Within PBEsol ΔSCF on r²SCAN+rVV10 geometries, a surface Ru atom (bonded to 6 Al and 4 Ru, and to Mo of the adsorbate; 0.2 Å below the adsorbate-free surface's top heavy atom) beside reacted MoF6 (split into F5Mo (on Al and Ru) and F (on Al and Ru)) on bare RuAl(110) (coverage 1.00 per nm²) (remark: its lab check passed, but had no case like this; other products may be lower) is found to have an E<sub>B</sub>(Ru 3d5/2) − E<sub>B</sub>(substrate Ru 3d5/2) of 0.77 eV.